{"compound": "Ru_4 on ML 1T-HfS2", "system": "most stable cluster geometry obtained, surface reaction not included", "method": "HSE06+D3(BJ)//r2SCAN+rVV10", "remark": "the same calculation in r2SCAN+rVV10 missed its lab check; a much lower form may have been missed; rests on an intact structure that is metastable against reacting with the surface; the flat form isn't level", "dissociation energy into adsorbed 2-atom and 2-atom clusters [eV]": 1.84}
{"compound": "Rh_4/ZnO(10-10) (wurtzite, bare surface)", "system": "most stable cluster geometry obtained, surface reaction not included", "method": "rev-vdW-DF2", "remark": "the same calculation in r2SCAN+rVV10 missed its lab check; rests on an intact structure that is metastable against reacting with the surface; its magnetic state differs between methods", "dissociation energy into adsorbed 2-atom and 2-atom clusters [eV]": 2.16}
{"compound": "adsorbed iron cluster of 4 atoms on single-layer MoS2", "system": "most stable cluster geometry obtained, surface reaction not included", "method": "HSE06+D3(BJ)//r2SCAN+rVV10", "remark": "the same calculation in r2SCAN+rVV10 missed its lab check; rests on an intact structure that is metastable against reacting with the surface", "dissociation energy into adsorbed 2-atom and 2-atom clusters [eV]": 1.64}
{"compound": "a 4-atom Co cluster on θ-TaN(0001), with a full layer of NH in the places of the next N", "system": "lowest form found, unreacted with the surface", "method": "RPBE", "remark": "the same calculation in r2SCAN+rVV10 missed its lab check; rests on an intact structure that is metastable against reacting with the surface; an idealized termination", "dissociation energy into adsorbed 2-atom and 2-atom clusters [eV]": 1.67}